Computed values

Crystal & Space group & Case & Functional & Remark & Result \\
\hline
AlN(0001), with NH2 on three in four of the top Al atoms and NH3 on the rest & - & reaction N-H* + HfCl4 → N-HfCl3* + HCl, 1.00 nm² cell & r2SCAN+rVV10 & this method missed its lab check on barriers; the polar slab has an unscreened field & activation barrier from the adsorbed state 1.03 eV; transition-state energy referenced to the reactants at infinite separation -0.66 eV \\
ZrO2 & P42/nmc & Cl_{O} defect & r2SCAN with HSE06 band edges & a further charge may be stable; this method missed its lab check & highest stable charge state 1 e; lowest stable defect charge state -1 e \\
decomposition of surface-bound SiHN(CH3)2 to surface-bound SiN(CH3)2 and hydrogen adatom on W(110) & - & - & harmonic transition-state theory on rev-vdW-DF2 & this method missed its lab check on barriers & lg(k_rev/s⁻¹) at 300 °C, site-normalised, unit coverages 7.6 \\
isolated neutral Ge–Ba diatomic system & - & lowest-energy state found, with respect to the isolated atoms & scalar-relativistic MP2 & not checked against measurements & two-body interaction energy at 0.4 Å separation 4926.2 eV; two-body interaction energy at 0.45 Å separation 3462.3 eV; two-body interaction energy at 0.5 Å separation 2514.4 eV; two-body interaction energy at 0.6 Å separation 1425.4 eV; two-body interaction energy at 0.7 Å separation 853.2 eV; two-body interaction energy at 0.8 Å separation 515.7 eV \\
Ta2N & P-3m1 & random substitution of nitrogen by hydrogen, 12.1 defects per 100 lattice sites, i.e. 36% of the N sublattice & DFT-PBEsol & a cell changed shape, which a film might not allow & typical H–H nearest-neighbor distance 2.88 Å; typical separation of H from its nearest N neighbour 2.93 Å; typical separation of H from its nearest Ta neighbour 2.04 Å; typical N–N nearest-neighbor distance 2.97 Å; typical separation of N from its nearest Ta neighbour 2.11 Å; typical Ta–Ta nearest-neighbor distance 2.82 Å \\
amorphous InGaZnO4 cooled from the melt at 3 K/ps & - & O atom (bonded to 3 In and 1 Zn; 3.32 Å from the defect) at an O vacancy holding one H (charge +1; as H on metal; the missing O was bonded to 2 In and 1 Zn; nearest metals Zn at 2.1 Å, In at 2.1 Å, In at 2.1 Å, Ga at 3.0 Å and Zn at 3.5 Å) & LAK on r2SCAN geometries & such values missed their lab check; a learned potential made the glass & C_Q (e²qQ/h) of ¹⁷O -2.66 MHz \\
β-Si3N4 & P63/m & C_{Si} defect, charge -1, spin 1/2, about C1 symmetry, nucleus: C with 3 N at 1.44 to 1.46 Å, part of the defect and with the most spin & DD-PBE0 on HSE06 geometries & this charge is never the stable one & ¹³C Fermi contact term a 186 MHz; b(¹³C) (where A∥ = a + 2b) 77.8 MHz; integrated spin magnetization in the atom's Voronoi volume 0.642 electrons \\
polar orthorhombic (Pca21) Hf0.5Zr0.5O2 with Ti on 6.25% of the cation sites & - & in-plane lattice fixed to the polar phase's (111) plane at -3% biaxial strain, most stable orientation of this phase, one Hf15Zr15Ti2O64 special quasirandom structure & DFT-PBEsol & not checked against measurements & computed E_g (counting any defect levels) 3.10 eV \\